Simulation summary

O5 P1 W1 in C2/c, #15 by r2SCAN+U -> mean Bader basin volume (W) 9.7 Å³, mean Bader basin volume (P) 2.7 Å³, mean Bader basin volume (O) 14.7 Å³
Pd6 Pr3 Sb5 in Pmmn, #59 by DFT-r2SCAN -> mean Bader basin volume (Pr) 21.1 Å³, mean Bader basin volume (Pd) 20.3 Å³, mean Bader basin volume (Sb) 24.7 Å³
Al1 In1 Sn1 in F-43m, #216 by DFT-r2SCAN -> mean Bader basin volume (In) 28.0 Å³, mean Bader basin volume (Al) 16.8 Å³, mean Bader basin volume (Sn) 32.9 Å³
Y3Fe2Sn4 in P-1 by DFT-r2SCAN -> mean Bader basin volume (Y) 17.4 Å³, mean Bader basin volume (Fe) 16.2 Å³, mean Bader basin volume (Sn) 31.9 Å³
Ba8 I4 P3 Rh1 in R-3m, #166 by r2SCAN+rVV10 -> mean Bader basin volume (Ba) 30.0 Å³, mean Bader basin volume (Rh) 40.5 Å³, mean Bader basin volume (P) 43.2 Å³, mean Bader basin volume (I) 53.9 Å³
Ag2 Cl9 Rb3 Sn1 in P-3m1, #164 by r2SCAN+rVV10 -> mean Bader basin volume (Rb) 29.7 Å³, mean Bader basin volume (Ag) 17.7 Å³, mean Bader basin volume (Sn) 13.1 Å³, mean Bader basin volume (Cl) 31.0 Å³
Ca1 O6 V2 Y1 in Pc, #7 by r2SCAN+U -> mean Bader basin volume (Ca) 11.0 Å³, mean Bader basin volume (Y) 12.1 Å³, mean Bader basin volume (V) 7.2 Å³, mean Bader basin volume (O) 12.1 Å³
Ga2 La1 Mg2 in P4/mmm, #123 by DFT-r2SCAN -> mean Bader basin volume (La) 25.3 Å³, mean Bader basin volume (Mg) 9.5 Å³, mean Bader basin volume (Ga) 35.5 Å³